Calculated properties

Within harmonic transition-state theory on RPBE//rev-vdW-DF2, CH3CH2OH(ads) → CH3CHOH(ads) + H(ads) on Mo(110) at a CO precoverage of 10.7 nm⁻² (surface cell area 1.12 nm²) (remark: includes a transfer of charge that depends on the cell, and is probably overstated) is found to have a log₁₀(k_−1/s⁻¹), reverse step, per site with θ = 1 for each reacting adsorbate, T = 300 °C of -9.2.